Nb₃Rh₂Ir₃ (No. 47) by r2SCAN meta-GGA -> elastic constant (C44) 157 GPa, elastic constant (C55) 140 GPa, elastic constant (C66) 151 GPa
LaSeF (No. 194) by r2SCAN meta-GGA -> elastic constant (C11) 165 GPa, elastic constant (C12) 81.3 GPa, elastic constant (C13) 44.4 GPa, elastic constant (C33) 119 GPa, elastic constant (C44) 45.8 GPa
C₁₂H₁₄O₂S (No. 2) by r²SCAN+rVV10 -> elastic constant (C44) 5.7 GPa, elastic constant (C55) 4.4 GPa, elastic constant (C66) 9.4 GPa, elastic constant (C14) 0.2 GPa, elastic constant (C15) -1.2 GPa, elastic constant (C16) -0.1 GPa
Mg₃MnS₄ (No. 13) by r2SCAN meta-GGA -> elastic constant (C11) 155 GPa, elastic constant (C12) 44.7 GPa, elastic constant (C13) 43.4 GPa, elastic constant (C22) 154 GPa, elastic constant (C23) 43.3 GPa, elastic constant (C33) 156 GPa
Y₂MgNi₂ (No. 65) by r2SCAN meta-GGA -> elastic constant (C44) 31.9 GPa, elastic constant (C55) 40.7 GPa, elastic constant (C66) 37.8 GPa
Zr₂Se₃ (No. 12) by r2SCAN meta-GGA -> elastic constant (C44) 47.3 GPa, elastic constant (C55) 53.0 GPa, elastic constant (C66) 45.4 GPa, elastic constant (C15) -22.3 GPa, elastic constant (C25) 19.8 GPa, elastic constant (C35) -4.9 GPa
Na9U3Si4O20F2 (P2/m) by r²SCAN+U -> elastic constant (C46) 2.2 GPa
MgPt₉Sb₂ (No. 123) by r2SCAN meta-GGA -> elastic constant (C11) 269 GPa, elastic constant (C12) 179 GPa, elastic constant (C13) 178 GPa, elastic constant (C33) 245 GPa, elastic constant (C44) 62.9 GPa, elastic constant (C66) 69.4 GPa
FeSbTe (P21/c) by r2SCAN meta-GGA -> elastic constant (C46) -15.2 GPa
La₂MgNi₂Al₃ (No. 8) by r2SCAN meta-GGA -> elastic constant (C11) 66.0 GPa, elastic constant (C12) 61.0 GPa, elastic constant (C13) 48.2 GPa, elastic constant (C22) 135 GPa, elastic constant (C23) 58.3 GPa, elastic constant (C33) 109 GPa
HfV₂O₆ (No. 12) by r²SCAN+U -> elastic constant (C46) 23.1 GPa
SmOs₂Si₂ (No. 139) by r2SCAN meta-GGA -> elastic constant (C11) 298 GPa, elastic constant (C12) 102 GPa, elastic constant (C13) 115 GPa, elastic constant (C33) 243 GPa, elastic constant (C44) 95.0 GPa, elastic constant (C66) 120 GPa
Rh₂CrGe (No. 139) by r2SCAN meta-GGA -> elastic constant (C11) 289 GPa, elastic constant (C12) 169 GPa, elastic constant (C13) 169 GPa, elastic constant (C33) 322 GPa, elastic constant (C44) 119 GPa, elastic constant (C66) 145 GPa
La3Y2Pd2 (C2/m) by r2SCAN meta-GGA -> elastic constant (C46) 0.3 GPa
PbS₂ (No. 58) by r²SCAN+rVV10 (remark: elastically unstable) -> elastic constant (C11) 54.4 GPa, elastic constant (C12) 46.0 GPa, elastic constant (C13) 29.6 GPa, elastic constant (C22) 94.0 GPa, elastic constant (C23) 37.5 GPa, elastic constant (C33) 45.3 GPa
Zr₆RhSe₂ (No. 189) by r2SCAN meta-GGA -> elastic constant (C11) 207 GPa, elastic constant (C12) 86.2 GPa, elastic constant (C13) 90.6 GPa, elastic constant (C33) 203 GPa, elastic constant (C44) 72.5 GPa
Ru₅InSi₄ (No. 123) by r2SCAN meta-GGA -> elastic constant (C11) 480 GPa, elastic constant (C12) 125 GPa, elastic constant (C13) 139 GPa, elastic constant (C33) 381 GPa, elastic constant (C44) 53.2 GPa, elastic constant (C66) 81.3 GPa
In2Ti2O7 (C2/m) by r2SCAN meta-GGA -> elastic constant (C44) 42.9 GPa, elastic constant (C55) 51.1 GPa, elastic constant (C66) 47.7 GPa, elastic constant (C15) 2.8 GPa, elastic constant (C25) 21.7 GPa, elastic constant (C35) -1.8 GPa
YCoSi2 (Cmcm) by r2SCAN meta-GGA -> elastic constant (C44) 79.1 GPa, elastic constant (C55) 49.9 GPa, elastic constant (C66) 69.1 GPa
Sr₂Mg₃Ga₂ (No. 12) by r2SCAN meta-GGA -> elastic constant (C44) 26.5 GPa, elastic constant (C55) 12.0 GPa, elastic constant (C66) 29.2 GPa, elastic constant (C15) 2.4 GPa, elastic constant (C25) -6.6 GPa, elastic constant (C35) 7.1 GPa
La9In4 (I4/m) by r2SCAN meta-GGA -> elastic constant (C16) -2.1 GPa
LuAlO₃ (No. 74) by r2SCAN meta-GGA -> elastic constant (C44) 121 GPa, elastic constant (C55) 71.9 GPa, elastic constant (C66) 96.5 GPa
Hf₂ZrIrCu₂Al₃ (No. 38) by r2SCAN meta-GGA -> elastic constant (C44) 69.2 GPa, elastic constant (C55) 110 GPa, elastic constant (C66) 107 GPa
LaHfTaO₆ (No. 163) by r2SCAN meta-GGA -> elastic constant (C11) 283 GPa, elastic constant (C12) 142 GPa, elastic constant (C13) 95.5 GPa, elastic constant (C33) 153 GPa, elastic constant (C44) 55.9 GPa, elastic constant (C15) 21.1 GPa